DFT results

r2SCAN meta-GGA gives MgZn4Ga2 (P-1) (remark: metallic, and in good metals electrons carry most of the heat) a bulk over shear modulus of 2.87, a longitudinal sound speed of 3.81 km/s, a transverse sound speed of 1.86 km/s, a mean sound speed of 2.09 km/s, a Debye temperature of 245 K and a minimum lattice thermal conductivity of 0.65 W/(m K).

r2SCAN meta-GGA gives Y4IrAu3 (P4/mmm) (remark: metallic, and in good metals electrons carry most of the heat) a bulk over shear modulus of 3.05, a longitudinal sound speed of 3.73 km/s, a transverse sound speed of 1.78 km/s, a mean sound speed of 2.00 km/s, a Debye temperature of 212 K and a minimum lattice thermal conductivity of 0.51 W/(m K).

r2SCAN+rVV10 predicts that Cs2PaSc2Se6 (C2/m, No. 12) has a bulk over shear modulus of 1.82, a longitudinal sound speed of 3.48 km/s, a transverse sound speed of 1.96 km/s, a mean sound speed of 2.18 km/s, a Debye temperature of 204 K and a minimum lattice thermal conductivity of 0.41 W/(m K).

r2SCAN+rVV10 predicts that Sr2SeS (P4/nmm) has a bulk over shear modulus of 1.51, a longitudinal sound speed of 4.79 km/s, a transverse sound speed of 2.84 km/s, a mean sound speed of 3.14 km/s, a Debye temperature of 305 K and a minimum lattice thermal conductivity of 0.62 W/(m K).

r2SCAN+U predicts that norrishite (KLiMn2O12Si4) has a bulk over shear modulus of 2.47, a longitudinal sound speed of 6.04 km/s, a transverse sound speed of 3.10 km/s, a mean sound speed of 3.47 km/s, a Debye temperature of 454 K and a minimum lattice thermal conductivity of 1.3 W/(m K).

r2SCAN meta-GGA predicts that B3MnMo3 (Cmcm, No. 63) (remark: metallic, and in good metals electrons carry most of the heat) has a bulk over shear modulus of 1.55, a longitudinal sound speed of 7.87 km/s, a transverse sound speed of 4.64 km/s, a mean sound speed of 5.14 km/s, a Debye temperature of 700 K and a minimum lattice thermal conductivity of 2.0 W/(m K).

r2SCAN meta-GGA gives AlAu6CuSr2 (C2/m, No. 12) (remark: metallic, and in good metals electrons carry most of the heat) a bulk over shear modulus of 3.21, a longitudinal sound speed of 3.14 km/s, a transverse sound speed of 1.47 km/s, a mean sound speed of 1.66 km/s, a Debye temperature of 174 K and a minimum lattice thermal conductivity of 0.42 W/(m K).

r2SCAN meta-GGA gives AlMg3Pt4 (P4/mmm, No. 123) (remark: metallic, and in good metals electrons carry most of the heat) a bulk over shear modulus of 2.31, a longitudinal sound speed of 4.41 km/s, a transverse sound speed of 2.31 km/s, a mean sound speed of 2.58 km/s, a Debye temperature of 310 K and a minimum lattice thermal conductivity of 0.82 W/(m K).